Computed values

Within GGA-PBEsol, Hg₃BeSTe₃ (space group No. 160) is found to have a bulk modulus of 48 GPa. Within PET-MAD-S 1.6 (machine-learned potential), Sn5C3Ge2 (space group P3m1) is found to have a bulk modulus of 81 GPa. AlMo₅ (space group No. 65) was studied in r²SCAN, where its bulk modulus equals 233 GPa. Within PET-MAD-S 1.6 (machine-learned potential), ZnGa₂SnN₄ (space group No. 6) is found to have a bulk modulus of 165 GPa.